Compound, System, Method, Result
"SiMe3(NMe2) adsorbed on hydroxylated α-Al2O3(1-102), with 4.1 terminal OH and 4.1 bridging OH per nm²", "molecular adsorption, coverage 0.82 nm⁻²", r2SCAN+rVV10, "closest H···N hydrogen-bonding contact, surface O-H as donor 1.80 Å; largest Si-N bond length change, adsorbed minus free molecule 0.020 Å"
"aniline adsorbed on GaN(10-10), with one NH2 on each top Ga and one H on each top N", "coverage 1.01 per nm², intact", r2SCAN+rVV10, "shortest H-bond length, N-H···N, measured from the adsorbate's H to the acceptor N 1.96 Å; largest N-H bond length change, adsorbed minus free molecule 0.020 Å"